Calculated properties

[DFT (PBEsol)] RhAg2F8 (100) surface [C2/m], d_slab = 9.6 Å: surface energy = 0.2 J m-2
[r2SCAN meta-GGA] Zn2CdTe3 (100) surface [Cmc21], d_slab = 19.7 Å: surface energy = 0.3 J m-2
[PBEsol+U] ZnMoO4 [P2/c], (001) surface, 9.7 Å film (remark: doubtful: it includes the strain energy of another functional's geometry): surface energy = 0.8 J m-2
[MACE-MPA-0 (machine-learned potential)] scandium niobate (010) surface [C2/c], d_slab = 10.5 Å (remark: doubtful: the cells may differ in a second way, such as a distortion that only some of them made, so their differences needn't come from the stated change): surface energy = 0.8 J m-2